Calculated properties

Compound  Symmetry  System  Method  Remark  Result
Hf2Ta3 (100)  No. 12  13.8 Å thick  rev-vdW-DF2  -  electronic density of states near the Fermi level (within about 0.2 eV) 1.262 states/eV per atom
LaNiBN (100)  No. 129  3.8 Å thick  PBEsol  -  electronic density of states near the Fermi level (within about 0.2 eV) 0.550 states/eV per atom
calcium diazenide (100)  No. 139  5.4 Å thick  PBEsol  -  electronic density of states near the Fermi level (within about 0.2 eV) 0.618 states/eV per atom
TaTi2Se6  C2/m  sheet, 2 layers  r2SCAN+rVV10  -  electronic density of states near the Fermi level (within about 0.2 eV) 0.415 states/eV per atom
Ag2CoSn (100)  No. 129  4.1 Å thick  PBE  -  electronic density of states near the Fermi level (within about 0.2 eV) 1.082 states/eV per atom
WC-type niobium nitride (11-20)  -  8.8 Å thick  PBEsol  -  electronic density of states near the Fermi level (within about 0.2 eV) 0.527 states/eV per atom
ZrSeTe  No. 156  -  LDA (VWN)  -  electronic density of states near the Fermi level (within about 0.2 eV) 0.273 states/eV per atom; mean carrier speed at the Fermi energy 4.292 10⁵ m/s
NbMo  No. 65  -  optB88-vdW  -  electronic density of states near the Fermi level (within about 0.2 eV) 0.628 states/eV per atom; mean carrier speed at the Fermi energy 7.573 10⁵ m/s
rutile vanadium dioxide (001)  -  7.0 Å thick  PBEsol  -  electronic density of states near the Fermi level (within about 0.2 eV) 0.473 states/eV per atom; spin polarisation near the Fermi level 80.99 %; highest spin moment of any atom 0.679 μ_B
tantalum hemicarbide  -  (10-10)-oriented slab, ~8 Å thick  PBE  -  electronic density of states near the Fermi level (within about 0.2 eV) 0.836 states/eV per atom
ordered Hf0.5Zr0.5C (110)  No. 123  4.6 Å thick  rev-vdW-DF2  doubtful  electronic density of states near the Fermi level (within about 0.2 eV) 0.073 states/eV per atom
AgIn  No. 187  -  r2SCAN  -  electronic density of states near the Fermi level (within about 0.2 eV) 0.290 states/eV per atom; mean carrier speed at the Fermi energy 11.60 10⁵ m/s
LuLaTe6  No. 38  2D slab, 1-layer slab  optB88-vdW  -  electronic density of states near the Fermi level (within about 0.2 eV) 0.230 states/eV per atom
PtPdGeSi (010)  No. 26  12.3 Å thick  PBE  -  electronic density of states near the Fermi level (within about 0.2 eV) 0.464 states/eV per atom
C40 tantalum disilicide (0001)  -  13.1 Å thick  PBE  -  electronic density of states near the Fermi level (within about 0.2 eV) 0.640 states/eV per atom
GeSb2Te4  R-3m  (10-11) surface, 11.0 Å film  PBEsol  doubtful  electronic density of states near the Fermi level (within about 0.2 eV) 0.220 states/eV per atom